Calculated properties

[rev-vdW-DF2] surface reaction SiH2CH3_ads → SiHCH3_ads + H_ads on single-crystal Ru(0001) (remark: this method missed its lab check; a bond is so stretched that an adsorbate may be little more than its pieces): activation energy (Ea) relative to the adsorbed reactant state = 0.15 eV
[DD-RSH-CAM] tungstenite (tungsten disulphide) [#194], Li replacing W (Li_W): highest thermodynamically stable charge state = 0.00 e, lowest stable net charge = -2 e
[r²SCAN] non-crystalline In–Ga–Zn oxide with [In]:[Ga]:[Zn] = 5:1:3, In atom (bonded to 6 O at 2.15 to 2.23 Å), defect-free, quenched sample 1 (remark: such values missed their lab check, which had only other elements; a learned potential made the glass): indium-115 quadrupolar coupling C_Q = -79 MHz, quadrupolar asymmetry = 0.46
[r²SCAN] non-crystalline In–Ga–Zn oxide with [In]:[Ga]:[Zn] = 1:2:1, O atom (bonded to 1 In, 1 Ga and 2 Zn; to 1 Ga and 2 Zn without the defect; 3.64 Å from the defect) at interstitial H (charge +1; as a hydroxyl; nearest metals Zn at 2.4 Å, In at 2.6 Å, In at 2.6 Å, Ga at 2.9 Å and Ga at 3.0 Å) (remark: such values missed their lab check; a learned potential made the glass): C_Q(¹⁷O) = 3.65 MHz, quadrupolar asymmetry = 0.72
[r²SCAN] interstitial O2 in a-InGaZnO with In:Ga:Zn = 1:3:6, at a site beside a void where it rests at charge 0 as a triplet O2 molecule, with O bonded to no metal, and O bonded to no metal, Fermi level at the conduction band minimum, against O2 gas (remark: a learned potential made the glass; not checked against measurements, and a related check on crystals missed; without dispersion; one site in one model; includes a lasting rearrangement of the glass): defect formation energy E^f[X^q] for q = -1 = -0.13 eV, defect formation energy E^f[X^q] for q = -2 = -0.61 eV
[r²SCAN] m-hafnium dioxide, P replacing Hf (P_Hf), net spin 1 μB at charge 0 and 0 μB at charge -1 (remark: one charge is never the lowest (negative U); the host also self-traps holes; such energies were too low in their lab check): vertical emission energy for radiative capture of a hole by the defect in charge state -1 = 0.88 eV, vertical optical transition energy for hole ionization at q = 0 = 3.28 eV
[PBEsol + Boltzmann transport with a constant mean free path] Y2Mo3Si4 [#14], r2SCAN structure, axes c < a < b (remark: the same calculation in r2SCAN missed its lab check): ordinary Hall coefficient R0 in the weak-field limit at 295 K, averaged over directions (negative for electron-like carriers) = -12.2 ×10⁻¹⁰ m³/C
[rev-vdW-DF2 on r2SCAN+rVV10 geometries] single Ni atom adsorbed on a free-standing 1H-MoS2 monolayer containing one substitutional Nb at one Mo site (remark: the same calculation in r2SCAN+rVV10 missed its lab check; the path crosses beside the opening): ΔETS for atom permeation, referenced to the gas-phase atom = -0.58 eV, energy relative to an adatom on the pristine sheet at the transition state for passing through = 2.84 eV
[B2GP-PLYP-D3(BJ)//ωB97X-D3(BJ)] dissociative attachment of a free electron to MoH(CO)2 (gas phase, products Mo(CO)2⁻ and H) (remark: not checked against measurements): thermodynamic threshold (T = 0 K) = 1.38 eV
[a collision-limit estimate on ωB97M(2)//PBE0-D3(BJ)] gas-phase reaction Cu(guan) → Cu + guan, guan: N,N'-diisopropyl-2-dimethylamidoguanidinato (remark: not checked against measurements): upper-bound log10 k(p→∞) at 200 °C, with k in s⁻¹ = -13.7, upper-bound log10 k(p→∞) at 300 °C, with k in s⁻¹ = -8.4, upper-bound log10 k(p→∞) at 400 °C, with k in s⁻¹ = -4.6
[GGA-PBEsol] Hf0.5Zr0.5O2 (polar orthorhombic, No. 29) doped with Sc on 6.25% of cation sites and F on 3.12% of anion sites, stress-free, one quasi-random Hf15Zr15Sc2O62F2 cell, uniform polarization reversal with the polar and spacer layers swapping roles (remark: not checked against measurements; another path to the same state is lower): polarisation switching barrier = 105.6 meV per formula unit
[optB88-vdW//rev-vdW-DF2] CH3C on Ir(111) (remark: the same calculation in rev-vdW-DF2 missed its lab check): formation energy w.r.t. CH4(g) + H2(g) = 0.71 eV
[ωB97X-D3(BJ)] gaseous MoCl(CO)4⁻, singlet, anion of: tetracarbonylchloromolybdenum: q_Hirshfeld(Mo) = 0.23 e, q_Hirshfeld(Cl) = -0.43 e, least positive Hirshfeld partial charge among the CO ligands = -0.26 e, most positive Hirshfeld charge on a single CO ligand = -0.14 e
[rev-vdW-DF2//r2SCAN+rVV10] otherwise H-covered Si(001)-2×1, reaction SnCl4(g) → SnCl3* + Cl* (dissociative adsorption; SnCl3 goes to the Ge atom and Cl to the Si atom) at the two atoms of one dimer (bare Si and bare Ge), 2.36 nm² cell (remark: not checked against measurements): overall reaction energy, from the separated reactants to the product = -2.96 eV
[HISS] monoclinic zirconium oxide [#14], Hg replacing Zr (Hg_Zr), net spin 0 μB at charge 0 and 1 μB at charge -1, in a metastable form at charge 0 (remark: one charge is never the lowest (negative U); this method missed its lab check): (0/-1) acceptor level above the valence band = 1.29 eV, (0/-1) acceptor level below the conduction band = 4.85 eV
[rev-vdW-DF2//r2SCAN+rVV10] fluorinated monoclinic HfO2(-111), with 18.3 F per nm², reaction Hf(OCH3)3* + F* → Hf vacancy + HfF(OCH3)3(g) at a top Hf atom (originally bonded to already come out onto the surface, 6.3 Å from its site, and has 6 F), in a rebuilt form of the surface, 1.31 nm² cell (remark: not checked against measurements; includes a rearrangement of the surface; the surface has many rebuilt forms, and lower ones may exist; the surface is metastable, as it has a lower form): etch product desorption energy = 2.86 eV
[r2SCAN on r2SCAN+rVV10 geometries] bare a-Al2O3, surface Al atom (bonded to 4 O, and to Cl of the adsorbate; 1.0 Å below the adsorbate-free surface's top heavy atom) beside reacted SiCl4 (split into Cl2Si (on O) and 2 × Cl (on Al)), coverage 0.90 per nm² (remark: one small patch, and a learned potential made the glass; other products may be lower): Bader atomic charge q(Al) in the electronic ground state = 2.48 e, final-state Bader charge of Al, including the core-hole charge = 2.87 e
[transition-state theory on r2SCAN+rVV10] bare C54-phase TiSi2(001), reaction [C2H3O2]* + Ru(tmm)(CO)3 → [C2H3O2]Ru(tmm)(CO)2* + CO (Ru(tmm)(CO)3 = tricarbonyl(trimethylenemethane)ruthenium) at a full inhibitor layer of acetic acid (bound by AcOH → C2H3O2* + H*; 3.2 per nm²), less one molecule per cell,, 1.57 nm² cell, gas at 10 Pa (remark: not checked against measurements; an unconfirmed saddle; the slab has a lower form; with estimated vibrations): activation energy for reaction out of the adsorbed state from the Arrhenius equation at 250 °C = 1.16 eV, log₁₀ of the Arrhenius prefactor for the surface reaction starting from the adsorbed state, in s⁻¹, at 250 °C = 13.1, log k (base 10, k in s⁻¹) for the surface reaction from the adsorbed state at 250 °C = 1.9, log10 kr (reverse reaction, kr in s⁻¹) at 250 °C = 12.4, log10 of the reaction probability at 250 °C = -11.6
[PBEsol + Boltzmann transport with a constant relaxation time] Ti4P3 [#220], r2SCAN structure (remark: the same calculation in r2SCAN missed its lab check on Hall coefficients for a constant mean free path): ordinary Hall coefficient R0 in the weak-field limit at 295 K (negative for electron-like carriers) = -2.06 ×10⁻¹⁰ m³/C
[optB88-vdW//r2SCAN+rVV10] bare Mo(110), reaction [C5H7O2]* + MoO2Cl2 → Cl* + [C5H7O2]MoO2Cl* at a full inhibitor layer of acetylacetone (enol) (bound by Hacac → C5H7O2* + ½ H2; 3.3 per nm²), 1.54 nm² cell (remark: not checked against measurements; an unconfirmed saddle): saddle-point energy relative to the isolated reactants = 0.70 eV
[ωB97X-D3(BJ)] gaseous Ti(OiPr)3, name: triisopropoxotitanium: q_Hirshfeld(Ti) = 0.55 e, Hirshfeld charge on each isopropoxo ligand = -0.18 e, Hirshfeld ρs(Ti) = 0.98, Hirshfeld spin population on each isopropoxo ligand = 0.01
[ωB97M-V//r2SCAN+rVV10] (100)-oriented MgO with a clean surface, reaction MgCl2(NH3)* + 2 H* (on O) → Mg vacancy holding 2 H + MgCl2(NH3)(g) at a top Mg atom (originally bonded to 5 O), 1.41 nm² cell (remark: not checked against measurements; a state may be metastable): etch product desorption energy = 2.91 eV
[CCSD(T)//PBE0-D3(BJ)] the gas-phase reaction [Li(NEt2)]2 → 2 Li(NEt2) (remark: not checked against measurements): 298 K dissociation enthalpy = 215.8 kJ/mol
[LAK on r2SCAN geometries] amorphous form of InGaZnO4, O atom (bonded to 1 In, 1 Ga and 2 Zn; 2.79 Å from the defect) at interstitial H (charge -1; as a hydroxyl; nearest metals Zn at 2.5 Å, Ga at 2.6 Å, Ga at 2.6 Å, Zn at 2.7 Å and In at 3.0 Å) (remark: such values missed their lab check; a learned potential made the glass; it may ionize in a larger cell; metals trap two of the electrons, and in HSE06 such forms are almost never as stable as charge +1; includes a lasting rearrangement of the glass): C_Q(¹⁷O) = -2.54 MHz